Computed values

crystal  space group  case  functional  remark  isotropic hyperfine interaction with the ²⁹Si nucleus [MHz]  anisotropic HF interaction constant b for ²⁹Si (defined by A∥ = a + 2b) [MHz]
4H-SiC  P6<sub>3</sub>mc, #186  Ga–Mg defect pair (GaSi–MgSi), 4H polytype, charge -1, spin 1, on the hexagonal site of Si and the quasi-cubic site of Si, about C1 symmetry, nucleus: Si with 4 C at 1.81 to 1.89 Å, 1.81 Å from the atom with the most spin  PBEsol on HSE06 geometries  the ground state is unsure; the isotropic part lacks core polarization  10.7  -0.47